When TaSi4C5 (P3m1, no. 156) is calculated with PBEsol, the density of states within about 0.4 eV of the Fermi energy is 0.221 states/eV per atom.

We ran LDA on AlIn3N2P2 (R3m, no. 160) and found that its density of states within about 0.4 eV of the Fermi energy is 0.121 states/eV per atom and its alloy formation enthalpy from the R3m parent compounds Al2NP and In2NP is 6.169 meV per atom.